| Crystal | Space group | System | Theory | ¹³C isotropic hyperfine parameter a_iso [MHz] | Dipolar ¹³C hyperfine coupling constant T (A∥ = a_iso + 2T) [MHz] | Voronoi spin population of the atom [electrons] | s-orbital spin population in the atom's PAW sphere [electrons] | l = 1 component of the spin population in the atom's PAW sphere [electrons] |
|---|---|---|---|---|---|---|---|---|
| 4H-SiC | P63mc | Mg on Si's site, 4H polytype, charge -1, spin 1/2, on the quasi-cubic site of Si, about Cs symmetry, nucleus: C with 4 Si at 1.88 to 1.89 Å, 2.97 Å from the atom with the most spin, mean of 2 alike | HSE06 hybrid DFT | 2.61 | 1.72 | 0.012 | 0.001 | 0.007 |